Calculated properties

C on Si's site next to P on Si's site in beta-Si3N4 (space group P63/m) (in its lowest form at each charge) was studied in HSE06 hybrid DFT (remark: the supercell may bias an open shell's anisotropy; its two charges lie on unlike sites or axes; not checked against measurements), where its transition level above the valence band top at a hydrostatic volume change of -1.5% (+1/0) equals 3.078 eV, its transition level above the valence band top at a hydrostatic volume change of +1.5% (+1/0) equals 3.060 eV, its transition level above the valence band top at -2% biaxial strain in the (001) plane (+1/0) equals 2.498 eV, its transition level above the valence band top at -1% strain under uniaxial stress along [100] in the most favourable orientation (+1/0) equals 3.045 eV and its transition level above the valence band top at +1% strain under uniaxial stress along [100] in the most favourable orientation (+1/0) equals 3.205 eV.
Within ωB97M-V/SMD//B3LYP-D4, the second transition state in the aqueous cleavage of the Si-H bond of Si(GeH3)(OH)2-H (a cluster model of SiGe) by water (3 further explicit waters, in pure water, associative path; at this point: Si-H breaks and H transfer) is found to have a Si-H Wiberg bond order (bond to the leaving group) of 0.39, an intrinsic atomic orbital charge on the central Si of 1.44 e and an intrinsic atomic orbital charge on the leaving H of -0.28 e.
The band of the Si-O stretch of OH bonded to Si (mixed with the motion of the slab's own bonds; 3 modes per cell) at the reacting site before the step O-H* + Si(nPr)(OMe)3 → O-Si(nPr)(OMe)2* + MeOH on amorphous SiO2 surface with 4.1 OH groups per nm² (1.5 nm² cell) was studied in r2SCAN+rVV10 (remark: one small patch, and a learned potential made the glass), where its mean length of the stretching bonds equals 1.627 Å and its Cartesian force constant between the bond's two atoms (along the bond) equals 26.8 eV/Å².
Within harmonic transition-state theory on rev-vdW-DF2, the reaction acac* + H2O* → Hacac* + OH* on Ru(0001) (Hacac: acetylacetone (enol), acac: acetylacetonate) (remark: this method missed its lab check on barriers) is found to have a log10 of the forward rate constant in s⁻¹ (200 °C, per site at unit coverages) of 10.8, a log10 of the forward rate constant in s⁻¹ (300 °C, per site at unit coverages) of 11.0, a log10 of the forward rate constant in s⁻¹ (400 °C, per site at unit coverages) of 11.0 and a log10 of the backward rate constant in s⁻¹ (300 °C, per site at unit coverages) of 12.4.
Within ωB97M-V//ωB97X-D3(BJ), the gas-phase dissociation MoCp2F⁻ → MoCpF + Cp⁻ (remark: not checked against measurements) is found to have a dissociation energy at 0 K of 2.38 eV.
An O atom (neighbours Ga at 1.89 Å (which has 4 O), Zn at 1.97 Å (4 O), Zn at 2.01 Å (4 O), Zn at 2.04 Å (4 O); 2.21 Å from the defect) at an O vacancy (charge +2; the missing O was bonded to 2 Ga and 1 Zn; nearest metals Ga at 1.7 Å, Zn at 1.9 Å, Ga at 1.9 Å, Zn at 3.3 Å and In at 3.3 Å) in a-InGaZnO (In:Ga:Zn = 1:1:2) was studied in r2SCAN with half a core hole (remark: such values missed their lab check; a learned potential made the glass; the structure isn't a minimum in HSE06; includes a lasting rearrangement of the glass), where its shift of the onset of the O K-edge absorption (relative to the same atom without the defect) equals 0.87 eV and its shift of the centroid of the O K-edge absorption (relative to the same atom without the defect) equals 0.06 eV.
Within ωB97M-V//ωB97X-D3(BJ), gaseous WH2Cl (name: chlorodihydridotungsten) is found to have a W 5d share of the orbital emptied by vertical ionization of 80 %, a Cl 3p share of the orbital emptied by vertical ionization of 15 % and a root-mean-square radius of the orbital emptied by vertical ionization of 1.5 Å.
Within r2SCAN+rVV10, the reaction Si-C + H2O → Si-OH + H-C of one molecule with one Si-C bond in Si36N22C28H54 model of a-SiCN:H at 39 at% H (at one 1.89 Å bond picked for a low product, with the attacked Si bonded to 1 H, 1 N and 2 C, and the leaving C to 1 H and 3 Si at angles of 90°, 110° and 146° to the bond, with the molecule beside it, before it reacts) (remark: the glass is a bond-switching model) is found to have a Bader charge of the attacked Si of 2.83 e, a Bader charge of the leaving C of -2.10 e, a Bader charge of the molecule's O of -1.23 e and a Bader charge of the transferred H of 0.61 e.
Within CCSD(T)//ωB97X-D3(BJ), the gas-phase dissociative electron attachment e⁻ + MoO2(OH) → MoO(OH)⁻ + O (remark: not checked against measurements; some of this molecule's thresholds have a large triples correction) is found to have a thermochemical threshold energy at 0 K of 5.32 eV.
Within BEEF-vdW on rev-vdW-DF2 geometries, an ordered monolayer of the carboxylic acid C13H26O2 (R-COOH → RCOO* + ½ H2, R = dodecyl) on clean Au(111) (4.58 molecules per nm², 1 per cell) (remark: this kind of calculation missed its lab check; such changes were mostly too negative; without the herringbone reconstruction) is found to have a change in work function on coating of -0.62 eV.
The reaction AsH3(g) → AsH2* + H* (dissociative adsorption) at the two atoms of one dimer (bare Si and bare Si) on clean Si(001)-2×1, with one Sb atom just under the site (2.36 nm² cell) was studied in transition-state theory on RPBE//r2SCAN+rVV10 (remark: r2SCAN+rVV10 missed its lab check on barriers; its electronic state is in doubt), where its log10 of the rate of crossing the barrier in s⁻¹ (from the gas at 1 Torr, per free site, 400 °C) equals 0.3, its log10 of the rate of crossing the barrier in s⁻¹ (from the gas at 1 Torr, per free site, 600 °C) equals 0.9, its log10 of the rate of crossing the barrier in s⁻¹ (from the gas at 1 Torr, per free site, 800 °C) equals 1.2, its log10 of the rate of crossing the barrier in s⁻¹ (from the gas at 1 Torr, per free site, 1000 °C) equals 1.5, its log10 of the rate constant of crossing the barrier in s⁻¹ (from the adsorbed state, 400 °C) equals 8.6 and its log10 of the rate constant of crossing the barrier in s⁻¹ (from the adsorbed state, 600 °C) equals 9.6.
Within transition-state theory on HSE06-D3(BJ)//r2SCAN+rVV10, the reaction O-H* + WF6 → O-WF5* + HF at a full inhibitor layer of aniline (bound by aniline + OH* → C6H6N* + H2O; 4.5 per nm²) on OH-terminated amorphous Al2O3 (7.2 OH nm⁻²) (1.11 nm² cell, gas at 10 Pa) (remark: not checked against measurements; a higher saddle may lie on the way; an unconfirmed saddle; one patch of a glass that a learned potential made; the slab has a lower form; with estimated vibrations) is found to have a log10 of the net rate per site in s⁻¹, ignoring competing reactions (250 °C) of -24.6, a log10 of the net rate per site in s⁻¹, ignoring competing reactions (400 °C) of -19.3 and a log10 of the net rate per site in s⁻¹, ignoring competing reactions (550 °C) of -15.9.